Calculated properties

A chromium-for-aluminum substitution (CrAl) in zinc-blende AlP (defect conc. 1E20/cm3, q = +1, 2 unpaired e⁻, excl. free-carrier scattering) was studied in r2SCAN + T-matrix and Boltzmann transport (remark: this method missed its lab check on dopants that give free carriers; the defect's scattering is probably a little low; leaves out scattering by the defect's spin or reorientation), where its κ_lat at 300 K with the defect modeled as a pure force-constant perturbation equals 81.1 W/m·K.
SiH4 adsorbed on Si-terminated NbSi2(10-12) precovered with 5.2 I per nm² (1.53 nm² cell) was studied in RPBE//rev-vdW-DF2 (remark: a rough estimate, and no saddle), where its energy cost of forcing the molecule through the layer, with respect to the gas equals 1.04 eV.
Within HSE06 on r2SCAN geometries, Na_i at the 90° Si-core Shockley partial in SiC in F-43m (Burgers vector 1/6⟨112⟩, line along ⟨110⟩, glide plane (111), core structure: glide set, with the double-period reconstruction, one defect per 12.3 Å of line) (remark: the same calculation in r2SCAN missed its lab check in Si) is found to have a defect–dislocation interaction energy at defect charge q = +1, with attraction counted as positive of 3.17 eV.
the aqueous cleavage of the Si-N bond of Si(CH3)(NH2)2-NHSiH3 (a cluster model of SiCN) by two HF (3 further explicit waters, etchant at 1 mol/L, its parts already together, an alternative to the lowest path found, associative path) was studied in r2SCAN-D4/SMD//B3LYP-D4 (remark: this method missed its lab check; ωB97M-V's Si-N barriers are far below those from measured etch rates), where its Gibbs free energy barrier at 25 °C (largest rise from the reactants or any preceding minimum) equals 40.7 kJ mol⁻¹.
Within r2SCAN on r2SCAN+rVV10 geometries, a C atom (in C4H12N2Ti; bonded to 3 H and N; C-N 1.45 Å) of the adsorbed product of the step Ti(NMe2)3* → Ti(NMe2)2* + NMe2* (earlier: Ti(NMe2)4 dissociates at its bond to NMe2) on bare Cu(111) surface (areal coverage of 1.14 per square nanometer) (remark: the product may have lower forms) is found to have a Q_Bader of C (ground state) of 0.29 e, a Bader charge of C with the core hole (hole charge included) of -0.79 e and an extra electrons in the adsorbate's Bader volumes with the core hole relative to the ground state (overestimate of charge transfer) of 0.77.
[Mn(H2PO4)(OH)(H2O)4]+ in aqueous media (octahedral, quintet, ligand bound by 1 phosphoryl O, protonated at phosphoryl O ×2; ligand, in any protonation state: phosphate) was studied in B3LYP-D4/C-PCM with 12 explicit outer waters, where its mean manganese–phosphoryl oxygen bond length equals 1.905 Å, its mean Mn–O(hydroxo) distance equals 1.833 Å, its average manganese–water bond length equals 2.140 Å, its number of H-bonds donated by the solute to the outer waters equals 9 and its number of solute–outer water hydrogen bonds with the solute as acceptor equals 4.
Within hybrid DFT (HSE06), interstitial H in amorphous In-Sn-O with an In/Sn atomic ratio of 9/1 (remark: a learned potential made the glass; not checked against measurements; the RPA puts such levels lower in energy) is found to have a SD over samples of ε(+1/-1) (most stable site for each charge, hydride only at q = -1) of 0.12 eV.
An aluminum-for-germanium substitution (AlGe) in hexagonal GeO2 (charge 0, spin 1/2, about C1 symmetry, nucleus: O with 1 Al at 1.72 Å and 1 Ge at 1.72 Å, 2.68 Å from the atom with the most spin) was studied in DD-PBE0 on HSE06 geometries (remark: HSE06, which gave the structure, may spread the hole too far), where its isotropic ¹⁷O hyperfine constant A_iso equals -14.7 MHz, its electron–nuclear dipolar coupling constant T for ¹⁷O (A∥ = A_iso + 2T) equals -13.4 MHz, its quadrupolar coupling constant χ of oxygen-17 equals -5.90 MHz and its net unpaired spin inside the atomic Voronoi polyhedron equals 0.075 electrons.
Within DFT (r2SCAN), an oxygen–silicon divacancy (VO–VSi) in α-quartz SiO2 in P3_221 (lowest-energy structure taken separately for each charge) (remark: depends on the cell's size; not checked against measurements) is found to have an algebraically smallest eigenvalue of Pij, the elastic dipole tensor, in the -2 charge state with EF at the valence-band edge (positive if the crystal expands) of -31.2 eV, an intermediate principal value of the elastic dipole tensor (positive = expansive) for charge state -2, Fermi level at the VBM of -16.7 eV and a maximum principal elastic dipole, charge -2, EF − E_VBM = 0 (positive for expansion) of 5.3 eV.
gaseous GaMe3(thf) (name: trimethyl(tetrahydrofuran)gallium) was studied in binary-encounter-Bethe (BEB) theory on Hartree-Fock orbitals with an ωB97M-V threshold (remark: not checked against measurements), where its ionization rate constant Kiz for Maxwellian electrons at Te = 2 eV equals 6.4e-16 m³/s, its ionization rate constant Kiz for Maxwellian electrons at Te = 3 eV equals 4.6e-15 m³/s, its ionization rate constant Kiz for Maxwellian electrons at Te = 5 eV equals 2.9e-14 m³/s and its ionization rate constant Kiz for Maxwellian electrons at Te = 10 eV equals 1.5e-13 m³/s.
bulk AlSb (F-43m) in which S substitutes for 6.25% of the Sb (N_S = 1.1×10²¹ cm⁻³) (ordered doping with neutral centers, lattice parameters constrained to undoped r2SCAN+rVV10 values, excluding spin-orbit coupling) was studied in DFT (r2SCAN) (remark: not checked against measurements; its carriers are neither clearly free nor bound), where its valence-band shift ΔEv relative to the undoped crystal, aligned at the host cores equals -0.098 eV, its VBM spectral weight equals 90 % and its atom-projected weight of S at the valence band edge EV equals 1.2 %.
Within hybrid DFT (HSE06), the manganese-vacancy pair (MnGa–VGa) in GaN (gallium nitride) (charge 0, spin 5/2, about Cs symmetry, nucleus: Ga with 4 N at 1.92 to 1.95 Å, 5.54 Å from the atom with the most spin, mean of 2 alike) (remark: may be spin-contaminated; the isotropic part lacks core polarization) is found to have a smallest-magnitude principal value of the ⁶⁹Ga hyperfine tensor of -20.1 MHz, an intermediate-magnitude principal value of the ⁶⁹Ga hyperfine tensor of -20.3 MHz and a ⁶⁹Ga principal hyperfine coupling constant (largest in magnitude) of -20.7 MHz.
Within rev-vdW-DF2, the reaction Al(CH3CH(CH2)CH3)(hfac)* → Al(hfac)* + CH3CH(CH2)CH3* on Al/Cu-terminated η2-CuAl(001) (axes b < c < a) (hfac: hexafluoroacetylacetonate) (remark: this method missed its lab check) is found to have an Ea from the adsorbed reactant of 1.79 eV.
He at a vacancy trap on the Ti sublattice of Ti2AlC (titanium aluminum carbide) in P6_3/mmc (He adjacent to 3 Ti, after one Al hops from its regular site into the Ti vacancy) was studied in DFT (r2SCAN), where its minimum He-Ti distance equals 2.22 Å and its off-centre distance of helium from the closest ideal aluminum site (vacated) equals 0.98 Å.
SeH(NiPr2)(g) dissociating to SeH(g) and NiPr2(g) was studied in ωB97M-V//ωB97X-D3(BJ) (remark: not checked against measurements), where its BDE(0 K) equals 1.90 eV.
An N atom (in C4H11N2Zr; bonded to 2 C and Zr) of the adsorbed product of the step O-Zr(NMe2)3* → O-Zr(NMe2)(NMeCH2)* + HNMe2 (earlier: Zr(NMe2)4 binds at O-H and loses NMe2 as HNMe2) on hydroxylated monoclinic ZrO2(-111), with 4.5 bridging OH per nm² (coverage 0.75 per nm²) was studied in r2SCAN+rVV10 (remark: the product may have lower forms), where its d_N-C equals 1.44 Å, its d_N-Zr equals 2.03 Å and its vertical position with respect to the top non-H surface atom prior to adsorption equals 2.4 Å.
the reaction Al(CH3CH(CH2)CH3)3* → Al(CH3CH(CH2)CH3)2* + CH3CH(CH2)CH3* on Al/Ni-terminated NiAl(110) precovered with 1.2 acac per nm² (1.64 nm² cell, acac: acetylacetonate) was studied in harmonic transition-state theory on r2SCAN+rVV10//rev-vdW-DF2 (remark: the same calculation in rev-vdW-DF2 missed its lab check on clean surfaces' barriers; the saddle has no imaginary mode on a rigid slab; may be too fast, as any rise to the separated fragments isn't counted), where its log10 of the rate constant of the forward reaction in s⁻¹ at 200 °C equals 10.5, its log10 of the rate constant of the forward reaction in s⁻¹ at 300 °C equals 10.9, its log10 of the rate constant of the forward reaction in s⁻¹ at 400 °C equals 11.2 and its log10 of the probability of reaction per impinging gas molecule at 300 °C, provided the layer does not block it equals 0.0.
Within DFT (r2SCAN), an In atom (neighbours O at 2.08, 2.15, 2.24 and 2.31 Å; H at 1.76 Å; nearest metal Zn at 2.95 Å; 1.76 Å from the defect) at interstitial H (charge -1; as H on metal; nearest metals In at 1.8 Å, Zn at 2.5 Å, Zn at 2.6 Å, Zn at 2.7 Å and Zn at 3.2 Å) in amorphous ternary oxide containing indium and zinc in a mole ratio of 1 to 3 (remark: such values missed their lab check, which had only other elements; a learned potential made the glass; usually not the lowest form at this charge) is found to have an indium-115 quadrupolar coupling C_Q of -304 MHz and an asymmetry parameter η of the electric field gradient tensor of 0.54.
Within rev-vdW-DF2 with spin-orbit coupling, a 4-layer stack of GaS in AbbA CaaC AbbA BccB stacking (sites lettered from the bottom, anions in capitals) (remark: not checked against measurements) is found to have an atom-averaged electrostatic potential of layer 2 minus that of layer 1 (counting from the bottom) of 22.8 mV, an atom-averaged electrostatic potential of layer 3 minus that of layer 2 (counting from the bottom) of -16.1 mV and an atom-averaged electrostatic potential of layer 4 minus that of layer 3 (counting from the bottom) of -22.7 mV.
Within hybrid DFT (HSE06), Al2O3/Al0.25Ga0.75N(0001) with Mg_Ga near the interface (depth 3.5 Å in the Al0.25Ga0.75N, Ga-polar (0001) face against Al2O3, interface 1) (remark: one site in one model; this method missed its lab check) is found to have a trap energy ET − EV for the 0/-1 transition, with respect to the Al0.25Ga0.75N valence band of 0.55 eV.
Within r2SCAN ΔSCF on r2SCAN+rVV10 geometries, an F atom (in C2F3O2; bonded to C; one of 3 alike) of reacted CF3COOH (split into C2F3O2 (on Hf) and H (on O)) on clean m-HfO2(-111) (areal coverage of 0.76 per square nanometer) (remark: its lab check passed, but had no case like this; other products may be lower) is found to have a F 1s binding energy (referenced to the vacuum level of the adsorbate-free surface, calibrated to one measured line) of 693.21 eV.
the reactant complex of the gas-phase reaction MoCp2 + Si(OH)(CH3)(OSiH3)2 → MoH(OSi(CH3)(OSiH3)2)Cp2 (triplet; second reactant: a molecular model of a silanol beside a methyl; surface modeled: a low-k organosilicate) was studied in PW6B95-D3(BJ)//ωB97X-D3(BJ) (remark: not checked against measurements), where its 298 K enthalpy referenced to the isolated reactants equals -44.4 kJ mol⁻¹.
Within hybrid DFT (HSE06), an iron-for-hafnium substitution (FeHf) in ordered Hf0.5Zr0.5O2 in P-1 (alloy with an ordered atomic arrangement) (remark: less sure for a partly filled d or f shell; the host's gap may be too narrow; this method missed its lab check) is found to have a (2+/-) CTL above the VBM of 0.84 eV, a (2+/-) CTL below the CBM of 4.61 eV, a (-/2-) CTL above the VBM of 3.44 eV and a (-/2-) CTL below the CBM of 2.01 eV.
Within DFT-LDA, polar orthorhombic (Pca21) Hf0.5Zr0.5O2 with Y on 12.5% of the cation sites and F on 6.25% of the anion sites (stress-free, one quasi-random Hf14Zr14Y4O60F4 cell) is found to have an εr^S (static, mean) of 21.7, an εaa(0) at fixed strain, a being the long axis of 19.0, a static dielectric tensor component ε22 at constant strain of 22.8 and an εc at fixed strain (static, polar axis) of 23.3.